triclinic V(SO₄)F [P1̄, #2] | r2SCAN+U | average net Bader charge per V atom: 2.11 e | average net Bader charge per S atom: 4.13 e | average net Bader charge per O atom: -1.38 e | average net Bader charge per F atom: -0.71 e